Simulation summary

According to HSE, the (010) surface of Ag2O3 (space group Fdd2) (ending in O over Ag, from the bulk band edges) has an electron affinity of 5.81 eV.

According to r²SCAN, the (01-12) surface of Sr14Al8Ge3 (space group R-3) (ending in 2 Sr over Al, from the bulk band edges) has an electron affinity of 2.62 eV.

At the r2SCAN+rVV10 level, a (001) slab of AuInSe2 (space group I-42m, tetragonal) (terminated by Au over 2 Se, from the bulk band edges) shows an electron affinity of 4.22 eV.

At the r²SCAN level, the (01-11) surface of Ag2InGaO4 (space group P-3m1) (ending in half a plane of Ga over O, from the bulk band edges) shows an electron affinity of 4.35 eV.

At the HSE level, a (10-10) slab of BaF6Ge (space group R-3m, rhombohedral) (terminated by F (out of 3 F) over 2 F (out of 3 F) and BaGe, from the bulk band edges) shows an electron affinity of 2.22 eV.

At the HSE level, the (111) surface of La3Si6N11 (space group P4bm) (ending in 2 N over 2 Si, from the bulk band edges) shows an electron affinity of 2.03 eV.

According to r2SCAN+rVV10, a (110) slab of PbTe2 (space group Pa-3, cubic) (terminated by PbTe2 (out of Pb2Te2) over Te, from the bulk band edges) has an electron affinity of 3.90 eV.

According to r2SCAN+rVV10, a (110) slab of ordered Mg0.5Hg0.25Cd0.25Se (space group I-42m, tetragonal) (terminated by HgCdSe2 over Mg2Se2, from the bulk band edges) has an electron affinity of 4.86 eV.

According to r2SCAN+rVV10, the (100) surface of Ba4In2Te2S5 (space group P4/mbm) (ending in Te over BaS2, from the bulk band edges) has an electron affinity of 2.70 eV.

According to r²SCAN, the (010) surface of Sr3CaCu4O8 (space group Pmmm) (ending in half a plane of Cu4O4 over Sr3CaO4, from the bulk band edges) has an electron affinity of 5.07 eV.

At the r²SCAN level, a (100) slab of Al4BaO7 (space group Pmn21, orthorhombic) (terminated by Al over 2 O, from the bulk band edges) shows an electron affinity of 2.06 eV.

At the r2SCAN+U level, a (110) slab of Ca2O8V3 (space group C2/m, monoclinic) (terminated by O over O and CaV, from the bulk band edges) shows an electron affinity of 3.92 eV.

At the HSE level, a (110) slab of CuGaSeTe (space group Cc, monoclinic) (terminated by Cu over Te, from the bulk band edges) shows an electron affinity of 3.97 eV.

According to HSE, a (1-12) slab of BaBiLaO6Sr (space group P-1, triclinic) (terminated by O over 2 O and O, from the bulk band edges) has an electron affinity of 2.87 eV.

According to HSE, the (111) surface of BeP2 (space group P41212) (ending in half a plane of Be over BeP, from the bulk band edges) has an electron affinity of 3.93 eV.

At the r²SCAN level, a (11-1) slab of Mn3O8Zn3 (space group C2/m, monoclinic) (terminated by Zn over 2 O, from the bulk band edges) shows an electron affinity of 4.07 eV.

At the r²SCAN level, the (11-20) surface of HgGa4As4S (space group R3m) (ending in HgGa4As4S over HgGa4As4S, from the bulk band edges) shows an electron affinity of 4.55 eV.

At the r2SCAN+rVV10 level, a (100) slab of Cl4Pa (space group I41/amd, tetragonal) (terminated by Cl over PaCl2, from the bulk band edges) shows an electron affinity of 5.48 eV.

According to HSE, the (102) surface of LaSiP3 (space group P21/c) (ending in La over P, from the bulk band edges) has an electron affinity of 3.49 eV.

According to r²SCAN, a (110) slab of half-Heusler PdSbY (terminated by PdSbY over PdSbY, from the bulk band edges) has an electron affinity of 3.34 eV.

At the HSE level, a (11-20) slab of ordered Ba0.5Sr0.5As (space group P-62m, hexagonal) (terminated by Sr over 2 Sr, from the bulk band edges) shows an electron affinity of 1.44 eV.

According to HSE, a (011) slab of GaIrS (space group Pmn21, orthorhombic) (terminated by Ga over S, from the bulk band edges) has an electron affinity of 4.54 eV.

According to HSE, a (10-1) slab of C10H12FeN6O2PdS4 (space group P-1, triclinic) (terminated by N (out of CHN) over half a layer of H, half a layer of C, H, C, H (out of CHN), HS and O, from the bulk band edges) has an electron affinity of 4.27 eV.

At the HSE level, a (001) slab of GeO4Sr2 (space group Fddd, orthorhombic) (terminated by 2 O over Sr2Ge, from the bulk band edges) shows an electron affinity of 2.01 eV.